Calculated properties

compound; symmetry; case; theory; remark; principal ¹¹⁵In hyperfine value (smallest in size) [MHz]; principal ¹¹⁵In hyperfine value (middle in size) [MHz]; principal ¹¹⁵In hyperfine value (largest in size) [MHz]
c-In₂O₃; -; interstitial N atom (Nᵢ), charge 0, spin 1/2, about C1 symmetry, nucleus: In with 6 O at 2.12 to 2.34 Å and 1 N at 2.13 Å, 2.13 Å from the atom with the most spin; HSE06; the isotropic part lacks core polarization; -82.8; -85.4; -88.9
InP; -; P self-interstitial (Pᵢ), charge +2, spin 1/2, about C3v symmetry, nucleus: In with 4 P at 2.53 to 2.75 Å, 5.04 Å from the atom with the most spin, mean of 3 alike; HSE06; "this charge is never the stable one; the isotropic part lacks core polarization"; 7.91; 8.21; 15.5
InGaZnO4; P2/m; Fe on Ga's site, Ga and Zn ordered in rows, charge +1, spin 2, about Cs symmetry, nucleus: In with 6 O at 2.13 to 2.33 Å, 3.66 Å from the atom with the most spin, mean of 2 alike; HSE06; the isotropic part lacks core polarization; 4.42; 4.55; 6.67
Si; -; In-vacancy complex (In_Si–Vac_Si), charge -1, spin 1, about D3d symmetry, nucleus: In with 6 Si at 2.83 to 2.85 Å, part of the defect, 2.83 Å from the atom with the most spin; HSE06; the isotropic part lacks core polarization; -367; -377; -377